At the PBEsol level, AgCuIn4 intermetallic (I422) shows a density of states within about 0.4 eV of the Fermi level of 0.369 states/eV per atom. According to PBEsol, v_O (q = 0) (next to 1 Mg and 2 Mo) in majindeite (Mg2Mo3O8) (26-atom host supercell) (remark: doubtful: the average over energy may be far from the value at the Fermi level itself, and can even change the other way) has a density of states within about 0.4 eV of the Fermi level of 0.190 states/eV per atom. According to r2SCAN+rVV10, As_Ge in C3GeSi4 (P-43m) (site fraction 1/4) has a density of states within about 0.4 eV of the Fermi level of 0.041 states/eV per atom. According to r2SCAN, Cd substituting for Sn in Cu3Sn (P63/mmc) (1 in 6) has a density of states within about 0.4 eV of the Fermi level of 0.275 states/eV per atom. According to rev-vdW-DF2, the zinc copper tin oxide ZnCuSn6O8 (I4mm) has a density of states within about 0.4 eV of the Fermi level of 0.147 states/eV per atom, a spin polarisation near the Fermi level of -3.35 %, a largest spin moment on one atom of 0.173 μB and an energy of mixing from CuSn3O4 and ZnSn3O4 in the P4mm structure of 7.298 meV/atom. At the PBEsol level, Ag substituting for Ge (site 1 of 2) in Ge (P63/mmc) (1 in 36) shows a density of states within about 0.4 eV of the Fermi level of 0.459 states/eV per atom. At the PBEsol level, v_Si (q = 0) in Ge7Si (R3) (32-atom host supercell) shows a density of states within about 0.4 eV of the Fermi level of 0.230 states/eV per atom. At the WC level, a neutral Au vacancy in YAuPb (F-43m) (24-atom cell) shows a density of states within about 0.4 eV of the Fermi level of 0.225 states/eV per atom. At the PBE+D3(BJ) level, P_S in titanium sulfide TiS2 (P-3m1) (site fraction 1/18) shows a density of states within about 0.4 eV of the Fermi level of 0.241 states/eV per atom. According to WC, Ni4Mn3Al (Im-3m) has a density of states within about 0.4 eV of the Fermi level of 0.798 states/eV per atom, a spin polarisation near the Fermi level of -32.39 % and a largest spin moment on one atom of 3.339 μB. At the r2SCAN level, As_Be in BeCo intermetallic (Pm-3m) (site fraction 1/16) shows a density of states within about 0.4 eV of the Fermi level of 0.785 states/eV per atom, a spin polarisation near the Fermi level of -28.80 % and a largest spin moment on one atom of 0.545 μB. At the PBE+D3(BJ) level, As_S (site 2 of 3) in MoS3SeTa (P3m1) (with 16.7% arsenic) (remark: doubtful) shows a density of states within about 0.4 eV of the Fermi level of 0.544 states/eV per atom. At the rev-vdW-DF2 level, the lithium scandium niobium sulfide Li2ScNbS4 (P2/m) shows a density of states within about 0.4 eV of the Fermi level of 0.383 states/eV per atom. At the PBE level, CHf2In MAX phase shows a density of states within about 0.4 eV of the Fermi level of 0.277 states/eV per atom. At the PBEsol level, P_Mo in C2MoSi (P-4m2) (site fraction 1/8) shows a density of states within about 0.4 eV of the Fermi level of 0.612 states/eV per atom. At the AM05 level, Cd_Cu in NaCu2 intermetallic (Fd-3m) (site fraction 1/16) shows a density of states within about 0.4 eV of the Fermi level of 0.283 states/eV per atom. At the revTPSS level, B2 TiRu (Pm-3m) shows a density of states within about 0.4 eV of the Fermi level of 0.283 states/eV per atom. According to PBEsol, v_N (q = 0) (site 1 of 5) in CHf5N5Ta (P3m1) (36-atom host supercell) has a density of states within about 0.4 eV of the Fermi level of 0.302 states/eV per atom. At the PBEsol level, Co_Ni in MgCu2-type Ni2Sc (site fraction 1/16) shows a density of states within about 0.4 eV of the Fermi level of 0.860 states/eV per atom. According to PBEsol, B_Si (site 4 of 4) in Ge5Si4Sn (Cm) (site fraction 1/12) has a density of states within about 0.4 eV of the Fermi level of 0.090 states/eV per atom. At the PBE level, Ga_i (q = 0) in lacunar spinel GaNb4Se8 (26-atom host supercell) shows a density of states within about 0.4 eV of the Fermi level of 0.394 states/eV per atom. At the PBE level, v_W (q = 0) in titanium tungsten tantalum carbide TiWTaC3 (Imm2) (30-atom host supercell) shows a density of states within about 0.4 eV of the Fermi level of 0.284 states/eV per atom. At the PBEsol level, Zn_Co in CoAl2 intermetallic (P-3m1) (with 25% zinc) shows a density of states within about 0.4 eV of the Fermi level of 0.653 states/eV per atom, a spin polarisation near the Fermi level of -34.17 %, a net spin moment of the cell of 3.602 μB and a largest spin moment on one atom of 1.467 μB. At the optB88-vdW level, the tungsten titanium silicide WTiSi2 (P-6m2) shows a density of states within about 0.4 eV of the Fermi level of 0.529 states/eV per atom.